First-principles data

HISS gives Hf on In's site with added H near the interface of amorphous HfO2 on amorphous In2O3 (3.0 Å into the amorphous In2O3 from interface 1) (remark: one site in one model; a metastable level in HSE06; the glass itself may hold the carrier; includes a wider rearrangement of the stack; the same calculation in HSE06 missed its lab check) a transition level above valence band of amorphous In2O3 (+4/+3) of 2.86 eV.